Calculated properties

r2SCAN+U gives monoclinic NbVO₄ in P2₁/c a shear modulus of 84.8 GPa, a Young's modulus of 222 GPa, a Poisson ratio of 0.31, a density of 5.24 g/cm³, a hydrostatic bulk modulus of 193 GPa and a universal anisotropy index of 0.30.
r2SCAN+rVV10 gives triclinic C₂₄H₂₂O₄ in P1̄ a bulk over shear modulus of 2.57, a longitudinal sound speed of 3.97 km/s, a transverse sound speed of 2.01 km/s, a mean sound speed of 2.25 km/s, a Debye temperature of 326 K and a minimum lattice thermal conductivity of 1.1 W/(m K).
r2SCAN predicts that Ru4AlSi3 in I4/mmm has an interband ε2 (0.5 eV) of 16, an interband ε2 (0.75 eV) of 4.3, an interband ε2 (1 eV) of 2.0, an interband ε2 (1.25 eV) of 1.5, an interband ε2 (1.5 eV) of 2.6 and an interband ε2 (2 eV) of 7.1.
r2SCAN gives MoMnP2 in P63/mmc an elastic constant (C11) of 241 GPa, an elastic constant (C12) of 54.4 GPa, an elastic constant (C13) of 115 GPa, an elastic constant (C33) of 325 GPa and an elastic constant (C44) of 166 GPa.
r2SCAN+rVV10 gives Ba2Zn in I4/mmm a colour CIELAB (L*) of 78, a colour CIELAB (a*) of 0.00, a colour CIELAB (b*) of 10 and a colour CIELAB (C*) of 10.
r2SCAN+rVV10 gives cubic Ce₃Pt₃Bi₄ in I4̄3d a net magnetic moment of 0.0 μB per atom.
r2SCAN+rVV10 predicts that triclinic Cs₂Hg₃Sn₂S₈ in P1̄ has an electrons per atom (filled shells, Sn 5p) of 2.0, an electrons per atom (filled shells, S 3p) of 4.8 and a band centre from the valence band top (filled shells, S 3p) of -1.76 eV.
r2SCAN+rVV10 predicts that triclinic C₈H₂₂I₆N₂ in P1̄ has a bulk over shear modulus of 2.65, a longitudinal sound speed of 2.51 km/s, a transverse sound speed of 1.26 km/s, a mean sound speed of 1.41 km/s, a Debye temperature of 177 K and a minimum lattice thermal conductivity of 0.50 W/(m K).
r2SCAN predicts that Sr2ZnH6 in P-3m1 has a volume of 11 Å³ per atom.
r2SCAN+U predicts that tetragonal RbK₄Pu₃O₁₂ in I4/m has a nearest neighbours (Pu–O) of 1.81 Å, a nearest neighbours (Rb–O) of 2.57 Å and a nearest neighbours (K–O) of 2.84 Å.
r2SCAN gives tetragonal Hf₂NbGa in P4/mmm a plasma frequency of 4.71 eV, a rms Fermi velocity of 4.16 ×10⁵ m/s, a resistivity times mean free path of 9.69 ×10⁻¹⁶ Ω m², a lowest plasma frequency of 2.94 eV, a highest plasma frequency of 5.39 eV and a resistivity times mean free path along best axis of 7.59 ×10⁻¹⁶ Ω m².
r2SCAN+SOC predicts that rhombohedral Cu₂MnCr₃Se₈ in R3̄m has a magnetic anisotropy constant of -0.21 MJ/m³, a magnetic anisotropy energy of -0.090 meV per magnetic atom and a spin magnetisation of 0.47 T.
r2SCAN+rVV10 predicts that Li2PbSnCl8 in P-1 has a mean Bader basin volume (Li) of 3.8 Å³, a mean Bader basin volume (Pb) of 24.7 Å³, a mean Bader basin volume (Sn) of 12.5 Å³ and a mean Bader basin volume (Cl) of 32.1 Å³.
r2SCAN gives monoclinic Sc₃Au₄Al₇ in C2/m a plasma frequency of 3.53 eV, a rms Fermi velocity of 5.36 ×10⁵ m/s, a resistivity times mean free path of 22.5 ×10⁻¹⁶ Ω m², a lowest plasma frequency of 2.49 eV, a highest plasma frequency of 4.47 eV and a resistivity times mean free path along best axis of 14.2 ×10⁻¹⁶ Ω m².
r2SCAN shifted to the HSE06 gap predicts that triclinic SrCu(HF₂)F₄ in P1̄ has a refractive index at 589 nm (at 48° from a) of 1.41, a refractive index at 589 nm (at 21° from c) of 1.67 and a refractive index at 589 nm (at 25° from b) of 1.69.
r2SCAN gives monoclinic Cs₆Au₅I in C2/m a nearest neighbours (Cs–Au) of 3.58 Å and a nearest neighbours (Cs–I) of 3.79 Å.